Simulation summary

compound, space group, system, theory, remark, result
beta-Si3N4, P63/m, "Pt on Si's site, charge +1, spin 1/2, about Cs symmetry, nucleus: N with 3 Si at 1.71 to 1.73 Å, 4.39 Å from the atom with the most spin", DFT-HSE06, -, net p spin on the atom (in its PAW sphere) 0.019 electrons
"aqueous conversion of [MoO3F(H2O)]⁻ (distorted trigonal bipyramidal, singlet) to [MoO3F]⁻ (tetrahedral, singlet)", -, water gained or lost referenced to the liquid, ωB97M-V/SMD//B3LYP-D4 with no outer waters, not checked against measurements, standard Gibbs energy change at 25 °C -16.4 kJ/mol
"thermal ALD of iridium on Ir(111) from (ethylcyclopentadienyl)(1,3-cyclohexadiene)iridium(I) with consecutive O2 and NH3 pulses", -, "doses: 10 Pa for 2 s then 100 Pa for 10 s then 100 Pa for 10 s, with 5 s purges, chd: 1,3-cyclohexadiene", a mean-field microkinetic model on r²SCAN+rVV10//rev-vdW-DF2 (worse than guessing on published processes), "this model missed its lab check; the model has no sink for the precursor's carbon, so any that stays limits growth; self-limited growth", net Ir growth per cycle (400 °C) 1.5 atoms/nm²
B in place of one Ru atom 2.3 Å below the stepped Ru(10-15) surface, -, -, rev-vdW-DF2, -, height of B above the clean surface's top atoms -2.11 Å; displacement of B from the lattice site 0.70 Å; distance from B to the nearest Ru 2.22 Å; Bader charge of B 0.01 e; largest displacement of a host atom 0.27 Å
gaseous InEt⁺, -, "doublet, cation of: ethylindium", ωB97X-D3(BJ), -, zero-point energy 1.706 eV; lowest harmonic wavenumber 123 cm-1; highest harmonic wavenumber 3206 cm-1
rhodium monosilicide, "P2_13, cubic", oxygen displaced off-center from the rhodium lattice site, RPBE + defect scattering theory, "not checked against measurements; only the initial slope, as a whole at.% may add far less", residual resistivity in the dilute limit 370 μΩ cm per at.%
zinc-blende GaP, F-43m, C on Ga's site, r²SCAN with HSE06 band edges, a charge may not be stable; this method missed its lab check, lowest stable charge -2 e
AlF2 adsorbed on the Mo(110) surface, -, -, r²SCAN+rVV10//rev-vdW-DF2, the same calculation in rev-vdW-DF2 missed its lab check, "formation energy (against Al(s), HF(g) and H2(g)) -4.16 eV"
bixbyite In2O3, Ia-3, "Te on O's site, charge 0, atom: O with 4 In at 2.10 to 2.57 Å and 1 Te at 2.68 Å, 2.7 Å from the defect", DFT-r2SCAN, -, Bader charge of O (ground state) -1.28 e; change in the Bader charge of O (from the perfect crystal) 0.01 e
"bare cubic TaN(100), distorted", -, "reaction H2 → H* + H* (on the surface's metal atoms), 1.54 nm² surface unit cell", r²SCAN+rVV10, a structure isn't fully relaxed; the ideal slab's distortion is peculiar to this cell, H-H distance at the transition state (a bond that the reaction breaks) 1.07 Å; lower bound on the transition state's imaginary frequency 758 cm-1; zero-point correction to the transition-state energy (relative to the separated reactants) 0.04 eV
a 5-atom Ag cluster on bare TiC(100), -, lowest flat-lying form, r²SCAN+rVV10, -, shortest Ag-Ag distance within the cluster 2.72 Å; shortest distance to a surface C atom 2.31 Å; net Bader charge on the cluster 0.05 e; net Hirshfeld spin moment on the cluster 0.0 μB; adhesion energy against the free cluster frozen in this shape (positive if bound) 5.57 eV
second intermediate in the aqueous cleavage of the Si-O bond of SiH2(OH)-OSiH3 (a cluster model of hydrogen silsesquioxane) by HF, -, "3 further explicit waters, etchant at 1 mol/L, associative path; at this point: adduct", ωB97M-V/SMD//B3LYP-D4, -, Si-O Wiberg bond order (bond to the leaving group) 0.30; intrinsic atomic orbital charge on the central Si 1.42 e; intrinsic atomic orbital charge on the leaving O -0.86 e; Si-F Wiberg bond order (new bond) 0.52
sapphire (aluminum(III) oxide), -, "N interstitial, lowest-energy structure on the migration pathway", DFT-HSE06, depends on the cell's size; not checked against measurements, "relaxation volume (charge +3, Fermi level at the valence band top) 11.2 Å³; relaxation volume (charge +3, Fermi level at the conduction band bottom) 35.8 Å³"
"slab model of the monoclinic ZrO2 (110) surface (P21/c, free-standing, 8 cation layers)", -, 3 O replaced by NH on each surface per 39 Å² cell, LDA on r²SCAN+rVV10 geometries, not checked against measurements; sensitive to the arrangement of H, magnitude of the difference between its faces' vacuum levels 0.00 eV
amorphous oxide with a metal composition of In:Ga:Zn = 4:1:1, -, "In atom (bonded to 5 O; to 6 O without the defect; 1.94 Å from the defect) at an O vacancy (charge 0; the missing O was bonded to 3 In and 1 Zn; nearest metals In at 1.9 Å, In at 2.0 Å, In at 2.4 Å, Zn at 2.7 Å and Ga at 3.6 Å)", LAK on r²SCAN geometries, "such values missed their lab check, which had only other elements; a learned potential made the glass; it may ionize in a larger cell", quadrupole coupling C_Q of ¹¹⁵In -146 MHz
gaseous As4⁻, -, "doublet, anion of: tetraarsenic", ωB97X-D3(BJ), -, harmonic wavenumber (mode 1 of 6 in ascending order) 131 cm-1; harmonic wavenumber (mode 2 of 6 in ascending order) 210 cm-1; harmonic wavenumber (mode 3 of 6 in ascending order) 261 cm-1; harmonic wavenumber (mode 4 of 6 in ascending order) 262 cm-1; harmonic wavenumber (mode 5 of 6 in ascending order) 290 cm-1; harmonic wavenumber (mode 6 of 6 in ascending order) 374 cm-1
amorphous Ga2O3 (a-Ga2O3), -, "O atom (bonded to 3 Ga at 1.84 to 1.92 Å) (the highest in coupling of 3 such), non-defective cell, melt-quench realization 4", r²SCAN with semicore states, such values missed their lab check; a learned potential made the glass, quadrupole coupling C_Q of ¹⁷O 6.17 MHz
titanium(III) nitride, "Fm-3m, cubic", "under (110)[001] shear, all other stress components relaxed", DFT-r2SCAN, -, strain energy (at 1.4% shear strain) 1.1 meV/atom; strain energy (at 3.5% shear strain) 6.6 meV/atom; strain energy (at 7% shear strain) 26.3 meV/atom; strain energy (at 10.5% shear strain) 59.0 meV/atom; strain energy (at 14% shear strain) 105.1 meV/atom; strain energy (at 17.5% shear strain) 165.1 meV/atom
H2O on the Co/Si-terminated (100) surface of CoSi, -, -, rev-vdW-DF2, -, shortest bond from adsorbate O to surface Co 2.10 Å; O-H bond length within the adsorbate 0.98 Å
fragmentation of a free AuBr molecule into atomic gold and the Br⁻ anion upon electron capture, -, -, PBE0-D3(BJ)//ωB97X-D3(BJ), not checked against measurements, thermochemical threshold energy at 0 K -0.66 eV
wurtzite aluminium nitride, "P6_3mc, hexagonal", "vacancy-C pair (V_Al–C_N), q = -1, S = 1/2, approximate Cs symmetry", r²SCAN on HSE06 geometries, this charge is never the stable one, net spin on all the Al atoms 0.00 electrons; net spin on all the C atoms -0.01 electrons; net spin on all the N atoms 1.01 electrons
Si(001)-2×1 with adsorbed H on all spectator sites, -, "band of the symmetric N-H stretch of NH2 bonded to Ge (one mode per cell) at the reacting site after the step NH3(g) → NH2* + H* (at the two atoms of one dimer (bare Ge and bare Ge)), 2.4 nm² supercell", rev-vdW-DF2, the product may have lower forms, harmonic wavenumber 3367 cm-1
gaseous SiHMe2Cl, -, name: chlorodimethylsilane, ωB97M-V//ωB97X-D3(BJ), not checked against measurements; the ion is at best metastable, anion vertical detachment energy 1.73 eV
clean Cu(111) surface, -, "tricarbonyl(trimethylenemethane)ruthenium adsorbed on a full inhibitor layer of CF3COOH (bound by CF3COOH → C2O2F3* + ½ H2; 6.1 per nm²), less one molecule per cell,, lateral cell area 1.48 nm², under 10 Pa of gas", transition-state theory on r²SCAN+rVV10, not checked against measurements; with estimated vibrations, "log10 of the equilibrium fractional coverage by the intact molecule, ignoring reactions (250 °C) -8.1"
"AlEt3 adsorbed on hydroxylated wurtzite ZnO(10-10), with 3.0 terminal OH, 3.0 bridging OH and 3.0 H2O per nm²", -, "coverage 0.75 per nm², intact", r²SCAN+rVV10, a bond of the surface opens, shortest bond from adsorbate Al to surface O 1.87 Å; largest change in Al-C bond length on adsorption 0.049 Å
the aqueous cleavage of the Si-N bond of Si(OSiH3)2(NH2)-NHSiH3 (a cluster model of silicon oxynitride) by H3PO4, -, "3 further explicit waters, etchant at 1 mol/L, associative path", ωB97M-V/SMD//B3LYP-D4, "this method missed its lab check; the change with temperature is unreliable; probably overstates the barrier, as another protonated group would leave first; ωB97M-V's Si-N barriers are far below those from measured etch rates", "Gibbs energy barrier at 80 °C (largest rise from the reactants or any minimum reached first) 36.5 kJ/mol; log10 of the Eyring rate per bond in s⁻¹ (80 °C, 1 mol/L of etchant) 7.5; Gibbs energy barrier at 160 °C (largest rise from the reactants or any minimum reached first) 54.9 kJ/mol; log10 of the Eyring rate per bond in s⁻¹ (160 °C, 1 mol/L of etchant) 6.3"
amorphous HfO2 with 6.7 OH per 100 Å² of surface, -, "reaction O-H* + HfCl4 → O-HfCl3* + HCl at a full inhibitor layer of ethanethiol (bound by EtSH + OH* → C2H5S* + H2O; 3.3 per nm²), 1.19 nm² surface unit cell", optB88-vdW//r²SCAN+rVV10, "not checked against measurements; from a constrained structure, not a true saddle; one patch of a glass that a learned potential made", "transition-state energy (relative to the separated reactants) -0.77 eV; activation barrier (from the adsorbed state) 0.60 eV; shift of the transition-state energy by the inhibitor (inhibited less uninhibited surface, each at its best site) 0.72 eV"
substitutional Cl on the Al site at the Σ5(310)[001] symmetric tilt grain boundary of CsCl-type NiAl, -, solute coverage 3.86 atoms/nm², LAK + Landauer transport, the same calculation in r2SCAN missed its lab check on pure metals' clean boundaries; the solute changed the boundary's structure; may not be converged, specific resistance added to the clean boundary's 1.09 fΩ m²; specific resistance 1.69 fΩ m²; mean electron reflection probability 62.7 %; Landauer conductance per area 0.3716 ×10¹⁵ S/m²
wurtzite gallium mononitride, "P6_3mc, hexagonal", "Fe interstitial, charge +3, spin 5/2, about C3v symmetry, nucleus: N with 1 Fe at 1.94 Å and 4 Ga at 2.05 to 2.15 Å, 1.94 Å from the atom with the most spin, mean of 3 alike", r²SCAN on HSE06 geometries, -, quadrupole coupling eQVzz/h of ¹⁴N 0.24 MHz; net spin on the atom (in its Voronoi cell) 0.259 electrons
a-InGaZnO4 functionalized with OH at 6.9 groups/nm², -, "Mg atom (in HMgO; bonded to O, and to 3 O of the surface) of the adsorbed product of the step O-Mg(C5H5)* + H2O → O-Mg(OH)* + CpH (earlier: MgCp2 binds at O-H and loses Cp as CpH), θ = 0.86 nm⁻²", PBEsol ΔSCF on r²SCAN+rVV10 geometries, "its lab check passed, but had no case like this; one small patch, and a learned potential made the glass; the surface is metastable, as it has a lower form; its calibration, in a metal, may not carry over; the product may have lower forms", "core-level Mg 2p3/2 binding energy (from the vacuum level of the adsorbate-free surface, calibrated to one measured line) 55.45 eV"
aqueous complex-formation reaction Cu(H2O)4⁺ + C2H3O2⁻ = Cu(C2H3O2)(H2O)⁰ + 3 H2O, -, "ligand, in any protonation state: acetate", DLPNO-CCSD(T)/CBS//B3LYP-D4 plus ωB97M-V/SMD solvation with no outer waters, the same calculation in ωB97M-V/SMD missed its lab check; the method's mean absolute error on like measurements is 9.5 log units, log10 of the binding constant at 25 °C 11.8
an isolated pair of neutral Ti and Sb atoms, -, "lowest electronic state found, classical scattering by the repulsive part of the potential, by centre-of-mass energy", scalar-relativistic ωB97M-V, not checked against measurements, momentum-transfer cross section (at 100 eV) 4.69 Å²; momentum-transfer cross section (at 300 eV) 2.83 Å²; momentum-transfer cross section (at 1000 eV) 1.45 Å²; momentum-transfer cross section (at 3000 eV) 0.742 Å²